V_O near the interfaces of SiO2 on the two polar faces of 4H-SiC, 2.6 Å into the amorphous SiO2 from interface 2, the C face, (000-1), of 4H-SiC against SiO2, total charge 0, reaction: Si-Si + H2O → Si-OH + H-Si by RPBE (remark: one path at one site in one model; not checked against measurements) => final-state energy relative to the isolated neutral site and gas-phase H2O -0.91 eV